Computed values

formula  symmetry  case  functional  result
GeSi₂  C2/m  -  PBE  a-axis length 17.12 Å; unit-cell edge length b 3.939 Å; unit-cell edge length c 7.878 Å; density 3.310 g/cm^3; average distance from each atom to its closest neighbor 2.390 Å; lattice parameter β (conventional cell) 103.3 deg
AlBSb₂(112̄0)  R3m  4.0 Å thin film  r2SCAN  average distance from each atom to its closest neighbor 2.312 Å; z_max − z_min of the slab's atomic positions 2.933 Å; separation of the closest pair of atoms 2.189 Å